Calculated properties

MoMnIrGe [#216], -2% [001] uniaxial strain / LDA / DOS within ~0.2 eV of EF: 0.354 states/eV per atom / average Fermi velocity: 3.416 10⁵ m/s / near-EF spin polarization: 29.09 % / maximum spin magnetic moment on a single atom: 2.510 μB / MAE (positive for easy axis): -0.077 meV/atom / E_MCA/V (easy axis positive): -0.929 MJ/m³
Hg3Zn4S3Te4 [#160] / PET-OMat-S (machine-learned potential) / bulk modulus K: 43 GPa
C13H9NSe [#19], at a pressure of 1 GPa / LDA / theoretical VBM–CBM gap: 2.22 eV
W2MoAl7Co [#8] / r2SCAN / E_f: -0.16 eV per atom
SrSiS3 [#221] / HSE06 / theoretical VBM–CBM gap: 0.00 eV
MnZnF4 [#30] / r²SCANh (remark: not the ground state) / magnetization M: 0.83 μB/atom
Zn2SbMn3O8 [#166] / optPBE-vdW (remark: not the ground state) / DOS within ~0.4 eV of EF: 0.268 states/eV per atom / near-EF spin polarization: 79.60 % / maximum spin magnetic moment on a single atom: 4.154 μB
TaI3Br [#12] / r²SCAN+D3(BJ) / E_f: -0.90 eV per atom
ZnGa2Po4 [Ama2] / PET-MAD-S 1.6 (machine-learned potential) / polycrystalline shear wave velocity: 1.496 km/s / elastic-constant Debye temperature TD: 154.4 K
NbTa3C2 [#12], (001) biaxial strain, ε∥ = +3%, ε⊥ = 0 / r2SCAN / DOS within ~0.4 eV of EF: 0.281 states/eV per atom / elastic strain energy: 44.70 meV/atom / average in-plane normal stress (+ tensile, − compressive): 16.10 GPa
Hf3Ti2Se7Te3 [#156] / HSE06+D3(BJ) / DOS within ~0.4 eV of EF: 0.198 states/eV per atom
Pb3SrTa2O9 [P-3m1], on the lattice of Ba3SrTa2O9 / HSE06 / theoretical VBM–CBM gap: 3.75 eV
Li4FeN2 [#71] / HSE06 (remark: doubtful: the run may have ended in a false, metastable or unconverged electronic or spin state) / DOS within ~0.2 eV of EF: 0.143 states/eV per atom / near-EF spin polarization: 38.33 % / maximum spin magnetic moment on a single atom: 2.812 μB
NbC [#216] / PET-MAD-S 1.6 (machine-learned potential) / bulk modulus K: 202 GPa [measured: NbC (NaCl type, Fm-3m): bulk modulus 311 GPa]
1T-VSeS / SCAN / theoretical VBM–CBM gap: 0.00 eV
V2Cr3Fe [#166] / PBEsol / D_calc: 7.337 g/cm³ / nearest-neighbor distance averaged over all atoms: 2.441 Å / unit cell dimension a: 4.604 Å / c-axis length: 11.60 Å / avg. NN distance at the V site (16 neighbors): 2.756 Å
Ti2TaCu [#139] / PET-OMat-S (machine-learned potential) / wavenumber of the lowest-lying optical phonon at the Brillouin zone centre (negative if imaginary): 108.3 cm-1
Co2PtNi3 [#156] / EAM (force field) / bulk modulus K: 178 GPa
In4Ga2Se5S [P3m1], at 8 GPa / rev-vdW-DF2 (remark: doubtful) / conduction-band effective mass: 0.09 mₑ
Mn2CrPd6 [#69] / PBEsol / D_calc: 10.34 g/cm³ / nearest-neighbor distance averaged over all atoms: 2.623 Å / unit cell dimension a: 3.980 Å / cell length b: 10.85 Å / c-axis length: 11.90 Å / avg. NN distance at the Cr site (12 neighbors): 2.687 Å
SrAu3Ni2 [#191] / HSE06 / volume per atom: 18.7 Å^3/atom
NaBaCdSb [#216] / LDA / bulk modulus K: 31 GPa
TiSi3C4 [Amm2] / r2SCAN / E_f: -0.25 eV per atom
KNaTa2O6 [Amm2], at 7.5 GPa / HSE06@PBE / theoretical VBM–CBM gap: 4.09 eV